Simulation summary

r2SCAN gives iron diffusing by the vacancy mechanism in VN (vanadium nitride) (space group P-6m2) (occupying the V lattice site, associated with a missing V atom) a Bader charge of Fe (at the transition state) of 1.09 e, a magnetic moment of Fe (at the transition state) of 2.89 μB, a relaxation volume (at the transition state) of 1.2 Å³, a shortest Fe-N distance (at the transition state) of 2.10 Å and a shortest Fe-V distance (at the transition state) of 2.62 Å.